Computed values

Compound  Symmetry  Functional  Bulk modulus [GPa]
AlBP2  R3m  PET-MAD-S 1.6 (machine-learned potential)  106
AlPt8  I4/mmm, No. 139  GFN1-xTB (tight binding)  181
CdHg2Te3  P-3m1, No. 164  DFT (PBEsol)  58
AgO3Se  P21/m, No. 11  r2SCAN meta-GGA  80